Computed values

DFT-PBEsol predicts that InAlAsSb in Pmmn has a formation energy of 0.0 eV per atom.
hybrid DFT (HSE06) predicts that AuAsSe in P2₁/m, monoclinic (remark: doubtful: it includes the strain energy of another functional's geometry) has a formation energy of 0.1 eV per atom.